DFT results

## KYSe2 [R3m]
HSE06 results
remark: doubtful: it includes the strain energy of another functional's geometry
heat of formation: -2.0 eV/atom

## MgCdPd3Si [R3m], +0.8% uniaxial strain along [1-100]
r2SCAN results
electronic DOS in a window of about ±0.2 eV centered on the Fermi energy: 0.197 states/eV per atom
energy relative to the unstrained structure: 0.480 meV per atom
tension-positive uniaxial stress: 1.173 GPa

## Ba2MoCuN [P4/mmm]
HSEsol results
remark: doubtful: the result may have an error that comes from the set-up or the analysis
highest spin moment of any atom: 1.338 μB

## Cd2SnSe2S2 [Fmm2]
PBEsol results
softest optical mode frequency at q = 0 (negative if unstable): 54.00 cm^-1

## rhombohedral SrCdS<sub>2</sub>O<sub>8</sub> [No. 148]
PBEsol results
remark: doubtful
hole eff. mass (directional harmonic avg.): 3.020 m_0

## cubic Ba<sub>2</sub>ZrTiO<sub>6</sub> [No. 225], +1.5% uniaxial strain along [111]
TM results
energy relative to the unstrained structure: 2.357 meV per atom
tension-positive uniaxial stress: 3.737 GPa

## AlPS2Te2 [P1]
r2SCAN results
remark: doubtful
hole eff. mass (directional harmonic avg.): 0.849 m_0

## orthorhombic LiTlBr<sub>2</sub> [No. 63]
PBEsol results
calculated VBM–CBM gap: 2.9 eV